Compound & Symmetry & Method & Remark & CBM effective mass [mₑ] \\
\hline
Ba2ZrTiS6 & Fm-3m & hybrid DFT (HSE06) & - & 0.25 \\
PbN3Cl & P21/m & LAK & - & 0.70 \\
rhombohedral MgCaTe$_{2}$ & R$\bar{3}$m & DFT-PBEsol & - & 0.33 \\
monoclinic ordered Zn$_{0.25}$Cd$_{0.75}$S$_{0.25}$Te$_{0.75}$ & Cm & hybrid DFT (HSE06) & - & 0.12 \\
monoclinic Pb$_{2}$CoI$_{6}$ & C2/m & MS0 & doubtful & 5.91 \\
orthorhombic TaLuN$_{2}$O & Fmm2 & TASK & - & 0.51 \\
cubic SrBaSi & F$\bar{4}$3m & TASK & - & 0.98 \\
rhombohedral ScBiSb$_{2}$S$_{6}$ & R3m & DFT (LDA) & - & 0.31 \\
tetragonal CdCs$_{2}$H$_{4}$ & I4/mmm & DFT (r2SCAN) & - & 0.37 \\
tetragonal Ca$_{2}$SrBaSb$_{2}$O & I4mm & TASK & - & 0.26 \\
RbAgPtF6 & P312 & r2SCAN-L & doubtful & 5.65 \\
CsRhSe2 & R-3m & vdW-DF3-opt2 & - & 0.29 \\
Tl2NaIrF6 & Fm-3m & DFT (r2SCAN) & - & 0.58 \\
monoclinic ordered In$_{0.2}$Al$_{0.8}$P$_{0.4}$Sb$_{0.6}$ & Cm & DFT (LDA) & doubtful & 0.32 \\
triclinic ScIn$_{2}$YO$_{6}$ & P1 & optB88-vdW & - & 0.36 \\
tetragonal CaLi$_{2}$OTe & P4/mmm & DFT (r2SCAN) & - & 0.33 \\
tetragonal NbRb$_{2}$SeCl$_{5}$ & I4mm & DFT-PBEsol & doubtful & 1.73 \\
monoclinic ordered Rb$_{0.5}$K$_{0.5}$BiF$_{4}$ & C2/m & DFT (r2SCAN) & doubtful & 1.31 \\
tetragonal ordered Ca$_{0.25}$Sr$_{0.75}$S & P4/mmm & DFT (r2SCAN) & doubtful & 0.42 \\
cubic PdRb$_{2}$H$_{6}$ & Fm$\bar{3}$m & DFT (r2SCAN) & - & 0.70 \\
monoclinic PbSn$_{3}$Ca$_{2}$Te$_{6}$ & C2 & hybrid DFT (HSE06) & doubtful & 0.14 \\
monoclinic SbSAt & P2$_{1}$/m & DFT (LDA) & - & 0.19 \\
tetragonal lithium aluminum disulfide & P$\bar{4}$m2 & DFT-PBEsol & doubtful & 0.48 \\
monoclinic Cd$_{2}$BaC$_{3}$N$_{6}$ & C2/m & DFT-PBEsol & doubtful & 0.71 \\